Calculated properties

We ran HSE06 on Sc2HfN3 (space group I4/mmm) (remark: without LO-TO splitting) and found that its highest optical phonon frequency at Γ is 597 cm⁻¹.
We ran GGA-PBEsol on HfFe4Pd (space group F-43m) ([110], [001] shear strain component = +2.25%) (remark: without LO-TO splitting) and found that its highest optical phonon frequency at Γ is 374 cm⁻¹.